Calculated properties

[HSE06 on r2SCAN geometries] amorphous In-Ga-Zn-O (In:Ga:Zn = 1:3:6), Zn atom (neighbours O at 1.93, 1.98, 2.02 and 2.19 Å; H at 1.80 Å; nearest metal Zn at 2.85 Å; 1.8 Å from the defect) at interstitial H (charge 0; as H on metal; nearest metals Zn at 1.8 Å, Zn at 1.8 Å, Ga at 2.4 Å, Ga at 2.7 Å and Zn at 3.0 Å) (remark: a learned potential made the glass; the structure isn't a minimum in HSE06; the isotropic part lacks core polarization; this form is never the stable one in HSE06): isotropic ⁶⁷Zn hyperfine coupling = -34.8 MHz, principal ⁶⁷Zn hyperfine value (smallest in size) = -22.6 MHz, principal ⁶⁷Zn hyperfine value (middle in size) = -38.3 MHz, principal ⁶⁷Zn hyperfine value (largest in size) = -43.6 MHz
[LAK on r2SCAN geometries] glassy InGaZnO4, Zn atom (neighbours O at 1.94, 1.95 and 2.01 Å; nearest metal Ga at 2.90 Å; 1.91 Å from the defect) at an O vacancy (charge +1; the missing O was bonded to 2 Ga and 2 Zn; nearest metals Ga at 1.6 Å, Zn at 1.9 Å, Zn at 2.4 Å, Ga at 2.4 Å and Zn at 3.5 Å) (remark: not checked against measurements; a learned potential made the glass; the isotropic part lacks core polarization; this form is never the stable one in HSE06): isotropic ⁶⁷Zn hyperfine coupling = 196 MHz, principal ⁶⁷Zn hyperfine value (smallest in size) = 184 MHz, principal ⁶⁷Zn hyperfine value (middle in size) = 188 MHz, principal ⁶⁷Zn hyperfine value (largest in size) = 215 MHz
[DFT-r2SCAN] amorphous In-Ga-Zn-O (In:Ga:Zn = 2:3:1), Zn atom (neighbours O at 2.01, 2.03, 2.06 and 2.07 Å; H at 1.92 Å; nearest metal In at 3.19 Å; 1.92 Å from the defect) at an O vacancy holding one H (charge 0; as H on metal; the missing O was bonded to 1 In, 1 Ga and 1 Zn; nearest metals In at 1.9 Å, Zn at 2.1 Å, Ga at 2.3 Å, In at 3.3 Å and In at 3.4 Å) (remark: not checked against measurements; a learned potential made the glass; it may ionize in a larger cell; the isotropic part lacks core polarization; this form is never the stable one in HSE06): isotropic ⁶⁷Zn hyperfine coupling = 22.9 MHz, principal ⁶⁷Zn hyperfine value (smallest in size) = 20.0 MHz, principal ⁶⁷Zn hyperfine value (middle in size) = 21.6 MHz, principal ⁶⁷Zn hyperfine value (largest in size) = 27.2 MHz
[HSE06 on r2SCAN geometries] amorphous In-Ga-Zn-O (In:Ga:Zn = 1:1:2), Zn atom (neighbours O at 1.86, 1.87 and 1.99 Å; nearest metal In at 2.70 Å; 2.47 Å from the defect) at an O vacancy holding one H (charge 0; as H on metal; the missing O was bonded to 1 In, 1 Ga and 2 Zn; nearest metals Ga at 1.8 Å, Zn at 2.3 Å, In at 2.5 Å, Zn at 2.5 Å and Ga at 3.4 Å) (remark: not checked against measurements; a learned potential made the glass; the isotropic part lacks core polarization; this form is never the stable one in HSE06): isotropic ⁶⁷Zn hyperfine coupling = 9.7 MHz, principal ⁶⁷Zn hyperfine value (smallest in size) = -0.9 MHz, principal ⁶⁷Zn hyperfine value (middle in size) = 8.4 MHz, principal ⁶⁷Zn hyperfine value (largest in size) = 21.6 MHz
[HSE06 on r2SCAN geometries] amorphous Ga-Zn-O with Ga:Zn = 1:1, Zn atom (neighbours O at 1.87, 1.90 and 1.91 Å; nearest metal Ga at 3.03 Å; 2.11 Å from the defect) at an O vacancy (charge +1; the missing O was bonded to 1 Ga and 3 Zn; nearest metals Ga at 1.8 Å, Zn at 2.1 Å, Zn at 2.7 Å, Ga at 2.8 Å and Zn at 3.1 Å) (remark: not checked against measurements; a learned potential made the glass; the isotropic part lacks core polarization; this form is never the stable one in HSE06): isotropic ⁶⁷Zn hyperfine coupling = 1.1 MHz, principal ⁶⁷Zn hyperfine value (smallest in size) = -0.9 MHz, principal ⁶⁷Zn hyperfine value (middle in size) = -1.8 MHz, principal ⁶⁷Zn hyperfine value (largest in size) = 5.9 MHz
[HSE06 on r2SCAN geometries] amorphous In-Zn-O with In:Zn = 1:5, Zn atom (neighbours O at 1.93, 1.93, 2.03 and 2.04 Å; nearest metal Zn at 2.82 Å; 4.08 Å from the defect) at an O vacancy holding two H (charge +1; as two H on metals; the missing O was bonded to 4 Zn; nearest metals Zn at 1.8 Å, Zn at 1.9 Å, Zn at 2.3 Å, Zn at 2.4 Å and Zn at 3.1 Å) (remark: a learned potential made the glass; the structure isn't a minimum in HSE06; the isotropic part lacks core polarization; this form is never the stable one in HSE06): isotropic ⁶⁷Zn hyperfine coupling = -10.3 MHz, principal ⁶⁷Zn hyperfine value (smallest in size) = -6.1 MHz, principal ⁶⁷Zn hyperfine value (middle in size) = -12.1 MHz, principal ⁶⁷Zn hyperfine value (largest in size) = -12.7 MHz
[DFT-r2SCAN] amorphous Ga-Zn oxide (Ga:Zn = 1:2), Zn atom (neighbours O at 1.94, 1.95, 1.98 and 2.04 Å; nearest metal Zn at 2.76 Å; 2.41 Å from the defect) at interstitial H (charge 0; as H on metal; nearest metals Zn at 1.8 Å, Zn at 2.3 Å, Zn at 2.4 Å, Ga at 2.7 Å and Ga at 2.8 Å) (remark: a learned potential made the glass; the structure isn't a minimum in HSE06; the isotropic part lacks core polarization; this form is never the stable one in HSE06): isotropic ⁶⁷Zn hyperfine coupling = -10.2 MHz, principal ⁶⁷Zn hyperfine value (smallest in size) = -8.4 MHz, principal ⁶⁷Zn hyperfine value (middle in size) = -10.9 MHz, principal ⁶⁷Zn hyperfine value (largest in size) = -11.4 MHz
[LAK on r2SCAN geometries] amorphous In-Ga-Zn-O (In:Ga:Zn = 2:1:3), Zn atom (neighbours O at 1.89, 1.96 and 1.99 Å; nearest metal In at 2.78 Å; 1.56 Å from the defect) at an O vacancy (charge +1; the missing O was bonded to 1 In and 2 Zn; nearest metals Zn at 1.6 Å, In at 2.0 Å, Zn at 2.5 Å, Zn at 3.3 Å and Zn at 3.4 Å) (remark: not checked against measurements; a learned potential made the glass; the structure isn't a minimum in HSE06; it may ionize in a larger cell; the isotropic part lacks core polarization; this form is never the stable one in HSE06): isotropic ⁶⁷Zn hyperfine coupling = 60.5 MHz, principal ⁶⁷Zn hyperfine value (smallest in size) = 51.2 MHz, principal ⁶⁷Zn hyperfine value (middle in size) = 56.2 MHz, principal ⁶⁷Zn hyperfine value (largest in size) = 74.1 MHz
[HSE06 on r2SCAN geometries] amorphous In-Ga-Zn-O (In:Ga:Zn = 1:2:1), Zn atom (neighbours O at 1.95, 1.98, 2.01 and 2.04 Å; nearest metal Ga at 3.01 Å; 3.17 Å from the defect) at interstitial H (charge 0; as H on metal; nearest metals Zn at 1.6 Å, Ga at 2.6 Å, Zn at 3.2 Å, Ga at 3.4 Å and In at 3.4 Å) (remark: a learned potential made the glass; the structure isn't a minimum in HSE06; the isotropic part lacks core polarization; this form is never the stable one in HSE06): isotropic ⁶⁷Zn hyperfine coupling = -6.8 MHz, principal ⁶⁷Zn hyperfine value (smallest in size) = -6.2 MHz, principal ⁶⁷Zn hyperfine value (middle in size) = -6.8 MHz, principal ⁶⁷Zn hyperfine value (largest in size) = -7.4 MHz
[LAK on r2SCAN geometries] amorphous In-Ga-Zn-O (In:Ga:Zn = 1:3:2), Zn atom (neighbours O at 1.89, 1.90 and 1.94 Å; nearest metal Zn at 2.94 Å; 1.88 Å from the defect) at an O vacancy (charge +1; the missing O was bonded to 1 In, 1 Ga and 2 Zn; nearest metals Ga at 1.6 Å, Zn at 1.9 Å, Zn at 2.3 Å, In at 2.7 Å and Ga at 3.5 Å) (remark: not checked against measurements; a learned potential made the glass; the isotropic part lacks core polarization; this form is never the stable one in HSE06): isotropic ⁶⁷Zn hyperfine coupling = 11.5 MHz, principal ⁶⁷Zn hyperfine value (smallest in size) = 3.2 MHz, principal ⁶⁷Zn hyperfine value (middle in size) = 7.5 MHz, principal ⁶⁷Zn hyperfine value (largest in size) = 23.6 MHz
[HSE06 on r2SCAN geometries] amorphous In-Zn-O with In:Zn = 1:2, Zn atom (neighbours O at 1.89, 1.95 and 1.99 Å; nearest metal Zn at 2.58 Å; 1.8 Å from the defect) with the most spin in its sphere at an O vacancy (charge +1; the missing O was bonded to 3 In and 2 Zn; nearest metals Zn at 1.8 Å, In at 2.2 Å, In at 2.4 Å, Zn at 2.5 Å and In at 2.7 Å) (remark: not checked against measurements; a learned potential made the glass; it may ionize in a larger cell; the isotropic part lacks core polarization; this form is never the stable one in HSE06): isotropic ⁶⁷Zn hyperfine coupling = 213 MHz, principal ⁶⁷Zn hyperfine value (smallest in size) = 204 MHz, principal ⁶⁷Zn hyperfine value (middle in size) = 204 MHz, principal ⁶⁷Zn hyperfine value (largest in size) = 230 MHz
[LAK on r2SCAN geometries] amorphous In-Ga-Zn oxide (In:Ga:Zn = 1:1:4), Zn atom (neighbours O at 1.90, 1.97, 2.05 and 2.06 Å; H at 1.78 Å; nearest metal Zn at 2.96 Å; 1.78 Å from the defect) at interstitial H (charge 0; as H on metal; nearest metals Zn at 1.8 Å, Zn at 1.8 Å, Ga at 3.1 Å, In at 3.1 Å and Zn at 3.2 Å) (remark: a learned potential made the glass; the structure isn't a minimum in HSE06; the isotropic part lacks core polarization; this form is never the stable one in HSE06): isotropic ⁶⁷Zn hyperfine coupling = -56.6 MHz, principal ⁶⁷Zn hyperfine value (smallest in size) = -41.6 MHz, principal ⁶⁷Zn hyperfine value (middle in size) = -53.8 MHz, principal ⁶⁷Zn hyperfine value (largest in size) = -74.3 MHz
[LAK on r2SCAN geometries] amorphous In-Ga-Zn oxide (In:Ga:Zn = 3:1:2), Zn atom (neighbours O at 1.89, 1.99 and 2.06 Å; nearest metal Zn at 2.82 Å; 2.08 Å from the defect) with the most spin in its sphere at an O vacancy (charge +1; the missing O was bonded to 1 In, 1 Ga and 2 Zn; nearest metals Zn at 2.1 Å, Zn at 2.1 Å, In at 2.5 Å, Ga at 2.9 Å and Ga at 3.2 Å) (remark: not checked against measurements; a learned potential made the glass; it may ionize in a larger cell; the isotropic part lacks core polarization; this form is never the stable one in HSE06): isotropic ⁶⁷Zn hyperfine coupling = 300 MHz, principal ⁶⁷Zn hyperfine value (smallest in size) = 290 MHz, principal ⁶⁷Zn hyperfine value (middle in size) = 292 MHz, principal ⁶⁷Zn hyperfine value (largest in size) = 317 MHz
[DFT-r2SCAN] amorphous In-Ga-Zn-O (In:Ga:Zn = 5:1:6), Zn atom (neighbours O at 1.92, 1.97 and 1.98 Å; nearest metal Zn at 2.87 Å; 1.93 Å from the defect) at an O vacancy (charge +1; the missing O was bonded to 1 In and 2 Zn; nearest metals Zn at 1.9 Å, Zn at 1.9 Å, In at 2.3 Å, Zn at 2.8 Å and Zn at 3.1 Å) (remark: not checked against measurements; a learned potential made the glass; it may ionize in a larger cell; the isotropic part lacks core polarization; this form is never the stable one in HSE06): isotropic ⁶⁷Zn hyperfine coupling = 163 MHz, principal ⁶⁷Zn hyperfine value (smallest in size) = 155 MHz, principal ⁶⁷Zn hyperfine value (middle in size) = 157 MHz, principal ⁶⁷Zn hyperfine value (largest in size) = 178 MHz
[LAK on r2SCAN geometries] amorphous Ga-Zn oxide (Ga:Zn = 5:1), Zn atom (neighbours O at 1.91, 1.91, 1.95 and 2.48 Å; nearest metal Ga at 3.02 Å; 4.51 Å from the defect) at an O vacancy (charge +1; the missing O was bonded to 3 Ga; nearest metals Ga at 1.7 Å, Ga at 1.8 Å, Ga at 2.3 Å, Ga at 3.4 Å and Ga at 3.4 Å) (remark: not checked against measurements; a learned potential made the glass; the isotropic part lacks core polarization; this form is never the stable one in HSE06): isotropic ⁶⁷Zn hyperfine coupling = 10.8 MHz, principal ⁶⁷Zn hyperfine value (smallest in size) = 9.6 MHz, principal ⁶⁷Zn hyperfine value (middle in size) = 10.7 MHz, principal ⁶⁷Zn hyperfine value (largest in size) = 12.2 MHz
[DFT-r2SCAN] amorphous Ga-Zn-O with Ga:Zn = 1:5, Zn atom (neighbours O at 1.94, 1.95, 2.00 and 2.08 Å; nearest metal Ga at 2.84 Å; 4.69 Å from the defect) at an O vacancy (charge +1; the missing O was bonded to 1 Ga and 3 Zn; nearest metals Ga at 1.7 Å, Zn at 1.9 Å, Zn at 2.5 Å, Zn at 2.7 Å and Ga at 3.2 Å) (remark: not checked against measurements; a learned potential made the glass; the isotropic part lacks core polarization; this form is never the stable one in HSE06): isotropic ⁶⁷Zn hyperfine coupling = 7.1 MHz, principal ⁶⁷Zn hyperfine value (smallest in size) = 6.2 MHz, principal ⁶⁷Zn hyperfine value (middle in size) = 6.6 MHz, principal ⁶⁷Zn hyperfine value (largest in size) = 8.4 MHz
[HSE06 on r2SCAN geometries] amorphous In-Zn-O with In:Zn = 2:1, Zn atom (neighbours O at 1.90, 1.94, 1.95 and 2.07 Å; nearest metal In at 2.97 Å; 4.34 Å from the defect) at interstitial H (charge 0; as H on metal; nearest metals Zn at 1.7 Å, In at 2.1 Å, Zn at 3.0 Å, Zn at 3.3 Å and In at 3.4 Å) (remark: a learned potential made the glass; the structure isn't a minimum in HSE06; the isotropic part lacks core polarization; this form is never the stable one in HSE06): isotropic ⁶⁷Zn hyperfine coupling = 0.6 MHz, principal ⁶⁷Zn hyperfine value (smallest in size) = -1.4 MHz, principal ⁶⁷Zn hyperfine value (middle in size) = -2.4 MHz, principal ⁶⁷Zn hyperfine value (largest in size) = 5.5 MHz
[LAK on r2SCAN geometries] amorphous In-Ga-Zn oxide (In:Ga:Zn = 2:1:2), Zn atom (neighbours O at 1.93, 1.94 and 2.11 Å; nearest metal In at 3.00 Å; 1.89 Å from the defect) at an O vacancy (charge +1; the missing O was bonded to 2 In, 1 Ga and 1 Zn; nearest metals Ga at 1.8 Å, Zn at 1.9 Å, In at 2.7 Å, In at 2.7 Å and Zn at 3.3 Å) (remark: not checked against measurements; a learned potential made the glass; the isotropic part lacks core polarization; this form is never the stable one in HSE06): isotropic ⁶⁷Zn hyperfine coupling = 209 MHz, principal ⁶⁷Zn hyperfine value (smallest in size) = 199 MHz, principal ⁶⁷Zn hyperfine value (middle in size) = 200 MHz, principal ⁶⁷Zn hyperfine value (largest in size) = 226 MHz
[DFT-r2SCAN] amorphous Ga-Zn-O with Ga:Zn = 2:1, Zn atom (neighbours O at 1.91, 1.94, 1.97 and 2.02 Å; nearest metal Ga at 2.97 Å; 4.32 Å from the defect) at an O vacancy (charge +1; the missing O was bonded to 2 Ga and 1 Zn; nearest metals Ga at 1.8 Å, Zn at 2.4 Å, Ga at 3.0 Å, Ga at 3.1 Å and Ga at 3.2 Å) (remark: not checked against measurements; a learned potential made the glass; the isotropic part lacks core polarization; this form is never the stable one in HSE06): isotropic ⁶⁷Zn hyperfine coupling = 8.7 MHz, principal ⁶⁷Zn hyperfine value (smallest in size) = 7.9 MHz, principal ⁶⁷Zn hyperfine value (middle in size) = 8.2 MHz, principal ⁶⁷Zn hyperfine value (largest in size) = 10.0 MHz
[LAK on r2SCAN geometries] amorphous In-Ga-Zn-O (In:Ga:Zn = 10:1:1), Zn atom (neighbours O at 1.95, 1.98, 2.00 and 2.08 Å; H at 1.75 Å; nearest metal In at 3.07 Å; 1.75 Å from the defect) at interstitial H (charge 0; as H on metal; nearest metals Zn at 1.7 Å, In at 2.2 Å, In at 2.8 Å, In at 3.0 Å and Ga at 3.2 Å) (remark: a learned potential made the glass; the structure isn't a minimum in HSE06; the isotropic part lacks core polarization; this form is never the stable one in HSE06): isotropic ⁶⁷Zn hyperfine coupling = -40.2 MHz, principal ⁶⁷Zn hyperfine value (smallest in size) = -23.5 MHz, principal ⁶⁷Zn hyperfine value (middle in size) = -39.6 MHz, principal ⁶⁷Zn hyperfine value (largest in size) = -57.6 MHz